First-principles data

## GaAl4As5 (space group Imm2)
PBEsol results
average volume per atom: 22.9 Å3/atom